{"compound": "monoclinic Al₇BN₈", "space_group": "Cm", "system": "Si_N center, ordered alloy, 2a site coordinated by 1 B and 3 Al at an average distance of 1.83 Å", "method": "DFT-HSE06", "nearest-neighbour Si–B distance, charge state 0 [Å]": 1.94, "magnitude of the Si displacement from its lattice site for defect charge 0 [Å]": 0.07, "nearest-neighbour Si–B distance, charge state -1 [Å]": 1.96, "magnitude of the Si displacement from its lattice site for defect charge -1 [Å]": 0.02}